According to DFT-r2SCAN, a Zn atom (bonded to 4 O; 3.52 Å from the defect) at an O vacancy (charge 0; the missing O was bonded to 1 In, 2 Ga and 1 Zn; nearest metals Ga at 1.7 Å, Zn at 1.8 Å, In at 2.4 Å, Ga at 2.5 Å and Ga at 3.4 Å) in low-density non-crystalline InGaZnO4 (mass density 5.53 g/cm³) (remark: not checked against measurements; a learned potential made the glass; with the core hole its sign may differ) has an initial-state ΔBE(Zn 1s) vs. the Zn mean in the defect-free film of 0.59 eV and a Zn 1s BE shift (initial state only, same atom, defective minus pristine) of -0.02 eV.